formula; functional; remark; upper-terrace diffusion barrier (hopping) [eV]; energy barrier for hops parallel to the step, at its lower edge [eV]; E_hop for descent over the step (from the upper edge) [eV]; additional step-edge barrier for hopping down, taken as descent saddle energy minus terrace saddle energy [eV]; Eex for descent of the step (from the upper edge) [eV]; Ehrlich-Schwoebel (ES) barrier, exchange mechanism, as descent saddle minus terrace saddle [eV]
single Ni adatom at a square-microfacet (A-type) step on the Pd(111) surface; r2SCAN+rVV10; "this method missed its lab check on barriers; the slab's magnetism may be an artefact"; 0.159; 0.498; 0.668; 0.607; 0.304; 0.243